First-principles data

formula	symmetry	functional	orientation-averaged dn/dp [10⁻³ per GPa]	maximum stress-optic coefficient [per TPa]	maximum acousto-optic figure of merit M2 for longitudinal waves [10⁻¹⁵ s³/kg]	Brillouin figure (n⁷p²/ρv)_max [10⁻⁹ m² s/kg]
Cs2Pb2O3	I213, No. 199	r2SCAN+rVV10	32.75	59.5	71.02	453.8